Simulation summary

compound, space group, case, method, remark, result
wurtzite-type GaN with scandium substituted on 58.3% of the cation sites, -, "stress-free, one quasi-random Sc28Ga20N48 cell", HSE06, this method missed its lab check, calculated bandgap energy (counting any defect levels) 3.72 eV
Y-doped polar orthorhombic HfO2 (Pca2₁) with Y on 12.5% of cation sites and charge-compensating vacancies on 3.12% of O sites, -, "stress-free, one quasi-random Hf28Y4O62 cell", HSE06, not checked against measurements, calculated bandgap energy (counting any defect levels) 5.45 eV
Li/Si co-substituted wurtzite GaN with cation-site fractions of 8.33% Li and 16.7% Si, -, "stress-free, one quasi-random Ga36Si8Li4N48 cell", HSE06, this method missed its lab check, calculated bandgap energy (counting any defect levels) 2.46 eV
antipolar orthorhombic (Pbca) Hf0.5Zr0.5O2 with Lu on 12.5% of the cation sites and Nb on 12.5% of the cation sites, -, "stress-free, one quasi-random Hf12Zr12Lu4Nb4O64 cell", HSE06 on r²SCAN+rVV10 geometries, not checked against measurements, calculated bandgap energy (counting any defect levels) 4.47 eV
"P42/nmc-phase Hf0.5Zr0.5O2 whose cation sites are 6.25% Pb and whose O sites are 3.12% vacant, the vacancies compensating the dopant", -, "stress-free, one quasi-random Hf15Zr15Pb2O62 cell", HSE06 on r²SCAN+rVV10 geometries, "not checked against measurements; the tetragonal cell is distorted, and is tetragonal only on average", calculated bandgap energy (counting any defect levels) 4.43 eV
Zn/Ta co-substituted wurtzite AlN with cation-site fractions of 16.7% Zn and 8.33% Ta, -, "stress-free, one quasi-random Al36Zn8Ta4N48 cell, lowest unconstrained path found for polarization reversal in 48 formula units", HSE06 on r²SCAN+rVV10 geometries, -, calculated bandgap energy (at the transition state) 2.85 eV
wurtzite-type Ga0.75Sc0.25N with boron substituted on 8.33% of the cation sites, -, "stress-free, one quasi-random Ga32Sc12B4N48 cell", r²SCAN+rVV10, the same calculation in HSE06 missed its lab check, calculated bandgap energy (counting any defect levels) 2.30 eV
rutile TiO2 with 2 Al_Ti and 1 V_O per 16-f.u. cell, -, "lowest arrangement found, (100) film at 0% biaxial strain, space group Fmm2", DD-PBE0 on r²SCAN+rVV10 geometries, not checked against measurements; functionals give different space groups, calculated bandgap energy 3.30 eV
antipolar orthorhombic (Pbca) HfO2 co-doped with 6.25 cat.% Al and 6.25 cat.% Ta, -, "stress-free, one quasi-random Hf28Al2Ta2O64 cell", LDA, not checked against measurements, calculated bandgap energy (counting any defect levels) 3.69 eV
polar orthorhombic (Pca21) ZrO2 with Te on 3.12% of the cation sites, -, "stress-free, one quasi-random Zr31TeO64 cell", LDA, not checked against measurements, calculated bandgap energy (counting any defect levels) 3.16 eV
the 180° domain wall on (11-20) in wurtzite BeO, -, "the armchair inversion boundary, at -2% biaxial strain across the polar axis", HSE06 on r²SCAN+rVV10 geometries, not checked against measurements; small changes of the gap are unreliable, "calculated bandgap energy (of a single domain, on the supercell's k-mesh) 9.96 eV; calculated bandgap energy (with the walls, on the supercell's k-mesh) 9.98 eV; valence band maximum relative to that of a single domain -0.03 eV; conduction band edge relative to a single domain's 0.00 eV"
"zinc-blende-type GaN alloyed with Zn and Si at cation fractions of 4.17% and 4.17%, respectively", -, "stress-free, one quasi-random Ga44Zn2Si2N48 cell", r²SCAN+rVV10, the same calculation in HSE06 missed its lab check, calculated bandgap energy (counting any defect levels) 1.65 eV
"P42/nmc-phase ZrO2 whose cation sites are 6.25% Cr and whose O sites are 1.56% vacant, the vacancies compensating the dopant", -, "stress-free, one quasi-random Zr30Cr2O63 cell", HSE06 on r²SCAN+rVV10 geometries, not checked against measurements, calculated bandgap energy (counting any defect levels) 3.80 eV
rutile TiO2 with 1 Mg substituting for Ti and 1 Mg interstitial per 16 formula units, -, "lowest arrangement found, stress-free, space group Cm", HSE06 on r²SCAN+rVV10 geometries, not checked against measurements; the rutile cell can't hold a distortion that may lower it, calculated bandgap energy 3.64 eV
"Lu,Ta-codoped polar orthorhombic Hf0.5Zr0.5O2 (Pca2₁) with 3.12% Lu and 3.12% Ta on the cation sites", -, "stress-free, one quasi-random Hf15Zr15LuTaO64 cell, uniform polarization reversal through the tetragonal structure", HSE06 on r²SCAN+rVV10 geometries, -, calculated bandgap energy (at the transition state) 5.52 eV
wurtzite-type AlN with gadolinium substituted on 8.33% of the cation sites, -, "(0001) film at -3% biaxial strain, one quasi-random Al44Gd4N48 cell", PBEsol, the same calculation in HSE06 missed its lab check; 4f levels left out, calculated bandgap energy (counting any defect levels) 3.56 eV
In-doped polar orthorhombic HfO2 (Pca2₁) with In on 6.25% of cation sites and charge-compensating vacancies on 1.56% of O sites, -, "stress-free, one quasi-random Hf30In2O63 cell, uniform polarization reversal with oxygen crossing the cation planes, through Pbcm", HSE06 on r²SCAN+rVV10 geometries, -, calculated bandgap energy (at the transition state) 4.94 eV
"tetragonal (P42/nmc) ZrO2 with Y on 12.5% of the cation sites and compensating vacancies on 3.12% of the O sites, with the dopants filling adjacent cation planes in turn, normal to the polar phase's a axis", -, "stress-free, Zr28Y4O62 cell", HSE06, "not checked against measurements; the tetragonal cell is distorted, and is tetragonal only on average", calculated bandgap energy (counting any defect levels) 5.57 eV
zirconium(II) bromide, R-3, -, optB88-vdW//rev-vdW-DF2, has imaginary modes; open d shells are described poorly without a U; on a k-mesh that can miss the band edges, calculated bandgap energy 0.00 eV
"(010)-oriented 180° domain boundary in polar orthorhombic Hf0.5Zr0.5O2, space group Pca2_1", -, "with the tetragonal pattern reversed and the polar layers shifted by half a cell, cations ordered in planes that alternate along c, at +2% biaxial strain across the polar axis", r²SCAN+rVV10, not checked against measurements, "calculated bandgap energy (of a single domain, on the supercell's k-mesh) 4.49 eV; calculated bandgap energy (with the walls, on the supercell's k-mesh) 4.23 eV; valence band maximum relative to that of a single domain 0.11 eV; conduction band edge relative to a single domain's -0.15 eV"
BaTiO3 in its perovskite form, -, "(111) film clamped to the lattice of SrRuO3, space group R3m", DD-PBE0 on r²SCAN+rVV10 geometries, not checked against measurements, calculated bandgap energy 3.59 eV
wurtzite AlN with substitutional Ca (4.17% of cations) and substitutional O (4.17% of anions), -, "stress-free, one quasi-random Al46Ca2N46O2 cell", HSE06 on r²SCAN+rVV10 geometries, this method missed its lab check, calculated bandgap energy (counting any defect levels) 5.11 eV
sphalerite-type Al0.75Sc0.25N with Gd occupying 2.08% of the cation sublattice, -, "stress-free, one quasi-random Al35Sc12GdN48 cell", LDA, the same calculation in HSE06 missed its lab check; 4f levels left out, calculated bandgap energy (counting any defect levels) 2.71 eV
"o-Hf0.5Zr0.5O2 (Pca2₁, polar)", -, "clamped to the polar phase's (111) plane at +3% biaxial strain, in its own lowest orientation, one quasi-random Hf16Zr16O64 cell", r²SCAN+rVV10, not checked against measurements, calculated bandgap energy 4.51 eV